monoclinic C₈H₈Br₄ [P2₁/c], under 2 GPa pressure by MS1 (remark: doubtful) → electron band mass 2.07 m₀
orthorhombic Al₂PoTe₂ [Imm2] by rMGGAC → electron band mass 0.39 m₀
orthorhombic barium titanium oxide [Amm2] by DFT-PBEsol → electron band mass 0.68 m₀ [expt.: BaTiO3 (phase not stated): electron mass = 10 m_e (smallest effective mass, slightly oxygen-deficient)]
orthorhombic boron monosulfide [Fmm2], in the unit cell of BSe by rev-vdW-DF2 → electron band mass 0.44 m₀
monoclinic Ca₂ZrSnS₆ [P2₁/c], biaxially strained by +1.6% in the (001) plane by DFT (r2SCAN) → electron band mass 0.48 m₀
orthorhombic scandium sesquisulfide [Fddd], biaxially strained by +2.4% in the (001) plane by DFT-PBEsol (remark: doubtful) → electron band mass 0.45 m₀
monoclinic PNbO₄ [C2/c] by DFT-PBEsol → electron band mass 0.74 m₀
orthorhombic MgCoGaO₄ [Imma] by DFT-PBEsol (remark: doubtful: the gap is so narrow that the bands may be inverted) → electron band mass 0.65 m₀
monoclinic Cd₂HgZnS₄ [Pm], biaxially strained by +3% in the (001) plane by DFT (r2SCAN) → electron band mass 0.13 m₀
tetragonal Pb₂CdHgSe₄ [I4̄2m] by mTASK → electron band mass 0.33 m₀
orthorhombic NaIn₂Cl₃ [Immm] by LAK → electron band mass 0.47 m₀
rhombohedral Y₆WS₁₂ [R3̄], biaxially strained by -2.4% in the (0001) plane by DFT (LDA) → electron band mass 0.62 m₀
rhombohedral Hg₃Ga₂O₆ [R3̄c], in the unit cell of Sr₃Ga₂O₆ by DFT (r2SCAN) → electron band mass 0.82 m₀
monoclinic C₁₀H₈N₂ [P2₁/c], under 1.5 GPa pressure by DFT (LDA) → electron band mass 4.78 m₀
orthorhombic CsAgZnSe₂ [Cmme], in the unit cell of CsAuZnSe₂ by hybrid DFT (HSE06) → electron band mass 0.27 m₀
C6H3F3 [C2/c] by DFT (LDA) → electron band mass 3.85 m₀